Simulation summary

rev-vdW-DF2//r2SCAN+rVV10 run on a-SiO2 (4.1 OH/nm²), reaction O-H* + Ru(EtCp)2 → O-Ru(EtCp)* + EtCpH (Ru(EtCp)2 = bis(ethylcyclopentadienyl)ruthenium) at a full inhibitor layer of (dimethylamino)dimethyl(3,3,3-trifluoropropyl)silane (bound by SiMe2(C2H4CF3)(NMe2) + H* → SiC5H10F3* + C2H7N; 2.1 per nm²), less one molecule per cell,, 1.45 nm² cell (remark: not checked against measurements; from a constrained structure, not a true saddle; one patch of a glass that a learned potential made; the slab has a lower form) finished: E_TS relative to the separated reactants = 1.49 eV, activation barrier from the adsorbed state = 2.53 eV
optB88-vdW//r2SCAN+rVV10 run on bare W(110), reaction [C4H10O3P]H* + MoF6 → [C4H10O3P]MoF5* + HF at a full inhibitor layer of butylphosphonic acid (bound by BuPO3H2 → PC4H10O3* + ½ H2; 5.4 per nm²), 1.48 nm² cell (remark: not checked against measurements; an unconfirmed saddle; its electronic state is in doubt) finished: E_TS relative to the separated reactants = -0.80 eV
optB88-vdW//r2SCAN+rVV10 run on bare Cu(111), reaction [C4H9S]* + AlH3(NMe3) → H* + [C4H9S]AlH2(NMe3) (AlH3(NMe3) = trihydrido(trimethylamine)aluminium) at a full inhibitor layer of butanethiol (bound by BuSH → C4H9S* + ½ H2; 6.1 per nm²), less one molecule per cell,, 1.48 nm² cell (remark: not checked against measurements; the top may be a constrained point on the way into the layer) finished: E_TS relative to the separated reactants = -0.17 eV
HSE06-D3(BJ)//r2SCAN+rVV10 run on chlorinated (-111) face of monoclinic-phase HfO2 with 2.3 singly coordinated and 6.9 bridging Cl ligands per nm², reaction Mo(PhEt)2 → Mo(PhEt)* + PhEt (Mo(PhEt)2 = bis(ethylbenzene)molybdenum), 1.31 nm² cell (remark: r2SCAN+rVV10 missed its lab check on barriers; a lower path may exist; a spin crossing wasn't calculated; includes the strain of a crowded layer; the saddle may be that of another motion) finished: E_TS relative to the separated reactants = 0.58 eV
optB88-vdW//r2SCAN+rVV10 run on bare TiN(100), reaction CCTBA → Co2(CO)5(C6H10)* + CO* (CCTBA = dicobalt hexacarbonyl tert-butylacetylene) at a full inhibitor layer of butanethiol (bound by BuSH → C4H9S* + ½ H2; 5.6 per nm²), less one molecule per cell,, 1.78 nm² cell (remark: not checked against measurements; from a constrained structure, not a true saddle; the reference layer relaxed to a lower form) finished: E_TS relative to the separated reactants = 4.10 eV, TS energy on the inhibited surface relative to that on the uninhibited surface, each at its best site = 5.86 eV
r2SCAN+rVV10 run on bare Ru(0001), reaction Ru(EtCp)2 → C14H17Ru* + H* (by C-H scission; Ru(EtCp)2 = bis(ethylcyclopentadienyl)ruthenium) at a full inhibitor layer of phenol (bound by phenol → C6H5O* + ½ H2; 2.5 per nm²), less one molecule per cell,, 1.57 nm² cell (remark: not checked against measurements; an unconfirmed saddle) finished: E_TS relative to the separated reactants = -0.22 eV, activation barrier from the adsorbed state = 0.89 eV, TS energy on the inhibited surface relative to that on the uninhibited surface, each at its best site = 2.07 eV